DFT results

When Ag2Cu2Rh3 [Cmcm, No. 63] is calculated with LDA (remark: doubtful: it includes the strain energy of another functional's geometry), the formation enthalpy is 0.2 eV atom⁻¹.
We ran PBEsol on Pb5S3Te3Zn [P3m1, No. 156] and found that its formation enthalpy is -0.4 eV atom⁻¹.
When C2H6Br5SeTa [Cmc21, No. 36] is calculated with r2SCAN+rVV10 (remark: doubtful: it includes the strain energy of another functional's geometry), the formation enthalpy is -0.6 eV atom⁻¹.
We ran PBEsol on A15 Nb3Pt and found that its formation enthalpy is -0.4 eV atom⁻¹.
When Mg4Pt3Zn [P4/mmm] is calculated with PBEsol, the formation enthalpy is -0.6 eV atom⁻¹.
We ran PBEsol on Cd3ZnS4 [R-3m] and found that its formation enthalpy is -0.5 eV atom⁻¹.
When AlGaPSb [Pm] is calculated with MS-B86bl (remark: doubtful: it includes the strain energy of another functional's geometry), the formation enthalpy is -0.3 eV atom⁻¹.
When CuLa2Ni4Si3 [P-4m2, No. 115] is calculated with MS1, the formation enthalpy is -0.5 eV atom⁻¹.